Calculated properties

## gaseous CrO2(OH)(OiPr), name: hydroxo(isopropoxo)dioxochromium
binary-encounter-Bethe (BEB) theory on Hartree-Fock orbitals with an ωB97M-V threshold results
remark: not checked against measurements; its ionization threshold is unsure
electron collisional ionisation rate coefficient in a Maxwellian plasma with kT_e = 2 eV: 1.1e-16 m³/s
electron collisional ionisation rate coefficient in a Maxwellian plasma with kT_e = 3 eV: 1.3e-15 m³/s
electron collisional ionisation rate coefficient in a Maxwellian plasma with kT_e = 5 eV: 1.2e-14 m³/s
electron collisional ionisation rate coefficient in a Maxwellian plasma with kT_e = 10 eV: 8e-14 m³/s

## ZrO₂ (P2₁/c), monoclinic baddeleyite phase, a < b < c, β = 99°, [010] tension, all other stress components relaxed
RPBE results
remark: the same calculation in r2SCAN missed its lab check; the functionals may not fail in the same way; the crystal gives way abruptly
ideal tensile strength (ITS, first local maximum in true stress): 13.5 GPa

## Si (Fd3̄m), Ar interstitial at the Lomer dislocation, Burgers vector 1/2⟨110⟩, line along ⟨110⟩, glide plane (001), core structure: 5/7 ring, one defect per 15.4 Å of line
r²SCAN results
remark: this method missed its lab check; the crystal between the cell's cores is strongly sheared
dislocation binding energy of the defect with charge 0, positive if attractive: 3.90 eV

## amorphous phase of Nb₂O₅, one H2O molecule, min.-energy site, 1 cell, d(center–nearest atom) = 1.66 Å in pristine glass, min. contact d(H···O) = 1.54 Å
PBE0-D3(BJ) on r2SCAN+rVV10 geometries results
remark: not checked against measurements; a learned potential made the glass; bonds of the glass change; for the intact gas, which may also react with the glass; counted from a lower form of the glass
insertion energy (from the gas phase, negative when bound): -0.99 eV

## a-InGaO (In:Ga = 3:1), O atom (bonded to 3 In; 3.33 Å from the defect) at interstitial H (charge -1; as H on metal; nearest metals In at 1.8 Å, In at 2.1 Å, In at 2.8 Å, In at 2.9 Å and In at 3.5 Å)
LAK on r2SCAN geometries results
remark: such values missed their lab check; a learned potential made the glass; usually not the lowest form at this charge
¹⁷O QCC (C_Q): 4.51 MHz

## O vacancy with added H near the interface of amorphous SiO₂ on β-Ga₂O₃(2̄01), at a depth of 1.0 Å inside the β-Ga₂O₃, measured from interface 1
TASK results
remark: one site in one model; a metastable level in HSE06; the same calculation in HSE06 missed its lab check
(0/-1) defect level above EV of β-Ga₂O₃: 3.74 eV

## a regular Zr-O bond near the interface of monoclinic ZrO2(001) on amorphous SiO2, 0.3 Å into the monoclinic ZrO2 from interface 1, total charge 0, reaction: Zr-O + H2 → Zr-H + H-O
r²SCAN results
remark: one path at one site in one model; not checked against measurements
forward energy barrier: 1.67 eV
back-reaction barrier, Eb,rev: 0.52 eV
reaction energy: 1.14 eV

## amorphous phase of In-Ga-Zn-O with 3:2:1 cation stoichiometry, O atom (bonded to 2 Ga and 1 Zn; 3.69 Å from the defect) at an O vacancy holding one H (charge -1; as H on metal; the missing O was bonded to 1 In, 1 Ga and 2 Zn; nearest metals Ga at 1.8 Å, Zn at 2.1 Å, In at 2.4 Å, Zn at 2.7 Å and Ga at 3.2 Å)
r²SCAN results
remark: such values missed their lab check; a learned potential made the glass; it may ionize in a larger cell; metals trap two of the electrons, and in HSE06 such forms are almost never as stable as charge +1
¹⁷O QCC (C_Q): 5.43 MHz
η (EFG): 0.40

## amorphous phase of In-Ga-Zn-O with 1:3:6 cation stoichiometry, Zn atom (bonded to 5 O at 1.87 to 2.41 Å), defect-free, melt-quenched sample 8
r2SCAN with semicore states results
remark: such values missed their lab check; a learned potential made the glass
nuclear quadrupole coupling constant C_Q of ⁶⁷Zn: -32.1 MHz

## amorphous In-Ga oxide (In:Ga = 1:2), Ga atom (bonded to 4 O; 2.61 Å from the defect) at interstitial H (charge -1; as a hydroxyl; nearest metals Ga at 2.4 Å, Ga at 2.6 Å, In at 2.7 Å, Ga at 2.9 Å and In at 2.9 Å)
r²SCAN results
remark: not checked against measurements; a learned potential made the glass; metals trap two of the electrons, and in HSE06 such forms are almost never as stable as charge +1; includes a lasting rearrangement of the glass; without the cell's charged background, about 0.2 eV higher per unit of positive charge; with the core hole its sign may differ
initial-state ΔBE(Ga 1s) vs. the Ga mean in the defect-free film: 0.12 eV
initial-state ΔBE(Ga 1s) vs. the same atom without the defect: 0.06 eV

## GaSb (F-43m) with Si on 1.56% of the Sb sites (2.7×10²⁰ cm⁻³), periodic array of neutral dopants, at the undoped r2SCAN+rVV10 lattice, no spin-orbit coupling
LAK on r2SCAN geometries results
remark: not checked against measurements
number of mobile holes per impurity atom: 1

## a-InZnO (In:Zn = 2:1), O atom (bonded to 2 In and 2 Zn; 2.98 Å from the defect) at interstitial H (charge -1; as a hydroxyl; nearest metals Zn at 2.3 Å, In at 2.5 Å, In at 2.7 Å, In at 2.8 Å and In at 2.9 Å)
HSE06 on r2SCAN geometries results
remark: such values missed their lab check; a learned potential made the glass; it may ionize in a larger cell; metals trap two of the electrons, and in HSE06 such forms are almost never as stable as charge +1
¹⁷O QCC (C_Q): -1.36 MHz